First-principles data

Crystal  Symmetry  System  Functional  Remark  Result
Ga on Hf's site near the interface of amorphous HfO2 on amorphous InGaZn4O7  -  6.0 Å into the amorphous HfO2 from interface 2, at a site bonded to 6 O  TASK  one site in one model; involves a charge at which the stack's own anions bond to each other; not converged with the cell's size; the same calculation in HSE06 missed its lab check  effective correlation energy U_eff at charge state +2 0.20 eV
β-N4Si3  -  nearest-neighbor Si_N–Hf_Si pair, charge 0, spin 1/2, on the N site with 3 Si at a mean 1.74 Å, about C1 symmetry, nucleus: Si with 4 N at 1.71 to 1.76 Å, 3.49 Å from the atom with the most spin  DD-PBE0 on HSE06 geometries  -  net spin within the atom's Voronoi cell 0.003 electrons
AlN  -  nearest-neighbor Ge_Al–Ge_Al pair, charge -1, spin 1/2, about Cs symmetry, nucleus: N with 3 Al at 1.87 to 1.91 Å and 1 Ge at 2.01 Å, 2.01 Å from the atom with the most spin, mean of 2 alike  DFT-HSE06  this charge is never the stable one  net p-electron spin within the atom's projector augmented-wave sphere 0.061 electrons
the gas-phase oxidative addition Ir(CH2CHCH2)(CO)3 + NH3 → IrH(CH2CHCH2)(NH2)(CO)3  -  -  ωB97M-V//ωB97X-D3(BJ)  this method missed its lab check on transition metals' reaction enthalpies  Δ_rH(298 K) 78.9 kJ/mol; Gibbs free energy of reaction at 100 °C and 1 bar 128.6 kJ/mol; Gibbs free energy of reaction at 200 °C and 1 bar 142.1 kJ/mol; Gibbs free energy of reaction at 300 °C and 1 bar 155.5 kJ/mol; Gibbs free energy of reaction at 400 °C and 1 bar 168.8 kJ/mol
substitutional nitrogen (N_O) near the interface in an amorphous HfO2-on-In3GaZn2O8 stack, both layers amorphous  -  layer: amorphous HfO2, distance from interface 1: 0.5 Å, bonded atoms: 2 Hf + 1 In + 1 Zn  TASK  one site in one model; includes a wider rearrangement of the stack; not converged with the cell's size; the same calculation in HSE06 missed its lab check  E_t − E_v (+5/+4), a-In3GaZn2O8 0.44 eV; E_t − E_v (+4/-1), a-In3GaZn2O8 0.27 eV
surface-hydroxylated α-Al2O3(0001) with bridge-bonded OH at an areal density of 15.3 nm⁻²  -  band of the Hf-O stretch of OH bonded to Hf (mixed with the motion of the slab's own bonds; 3 modes per cell) at the reacting site before the step O-H* + O-Hf(OH)3* → (O)2Hf(OH)2* + H2O (earlier: HfCl4 binds at O-H and loses Cl as HCl, then H2O replaces the grafted group's Cl with OH, releasing HCl (three times)), 1.4 nm² surface cell  rev-vdW-DF2  -  bond length averaged over the stretching bonds 2.009 Å
wurtzite-type GaN with lithium substituted on 2.08% and titanium on 4.17% of the cation sites  -  unstressed, one Ga45Ti2LiN48 SQS, uniform polarity inversion across the flat-layer hexagonal state  HSE06 on r2SCAN+rVV10 geometries  not checked against measurements  ferroelectric switching barrier 420.8 meV per formula unit
HfO4Zr  Pc  nearest-neighbor W_Hf–La_Zr pair, polar orthorhombic phase, Hf and Zr in alternate (001) planes, charge 0, spin 1/2, about C1 symmetry, nucleus: Zr with 7 O at 2.03 to 2.26 Å, 3.46 Å from the atom with the most spin  DFT-HSE06  not checked against measurements  quadrupolar coupling constant of ⁹¹Zr 24.4 MHz; EFG asymmetry parameter η 0.26